transition-state theory on ωB97M-V//r²SCAN+rVV10 with a CCSD(T) cluster correction run on Si(111) capped by a monolayer of H, one on each topmost Si, etch step (*Si)SiH2Cl + H2O(g) → *SiH + SiH2Cl(OH)(g) (H2O breaking the last Si-Si back bond), 1.15 nm² cell (remark: r2SCAN+rVV10 missed its lab check on barriers) finished: log10 of the reaction rate per free site (s⁻¹) from the gas at 1 Torr and 25 °C = -20.5, log10 of the reaction rate per free site (s⁻¹) from the gas at 1 Torr and 250 °C = -10.7, log10 of the reaction rate per free site (s⁻¹) from the gas at 1 Torr and 600 °C = -5.4, log10(k/s⁻¹) from the adsorbed state at 25 °C = -14.2, log10(k/s⁻¹) from the adsorbed state at 250 °C = -3.5
transition-state theory on ωB97M-V//r²SCAN+rVV10 with a CCSD(T) cluster correction run on amorphous SiO2 with 4.1 OH per nm², etch step (*O)3SiF + H(g) → (*O)2SiF• + *OH (H• breaking the Si-O back bond, from the O side), at a site where one Si atom starts bonded to F at 1.58, O at 1.60, O at 1.61, O at 1.63 Å, 1.45 nm² cell (remark: this method missed its lab check on barriers; one patch of a glass that a learned potential made; one site of one small amorphous model; semilocal DFT tends to lower or remove radicals' barriers; the reference surface relaxed to a lower form; the surface is metastable, as it has a lower form) finished: log10 of the reaction rate per free site (s⁻¹) from the gas at 1 Torr and 25 °C = -25.7, log10 of the reaction rate per free site (s⁻¹) from the gas at 1 Torr and 250 °C = -12.4, log10 of the reaction rate per free site (s⁻¹) from the gas at 1 Torr and 600 °C = -5.3